GGA-PBEsol gives MoCoMn₂O₆ [R3] an elastic constant C13 of 215.8 GPa, an elastic constant C33 of 399.9 GPa, an elastic constant C44 of 115.1 GPa, a Poisson's ratio (Hill average) of 0.384, a longitudinal speed of sound in a polycrystal of 7.021 km/s and a transverse speed of sound in a polycrystal of 3.044 km/s.